DFT results

CsPaF6 (R-3)
functional: DFT-HSE06
theoretical bandgap energy: 6.73 eV

Al6MoTi (P4/mmm, no. 123)
functional: DFT-r2SCAN
theoretical bandgap energy: 0.00 eV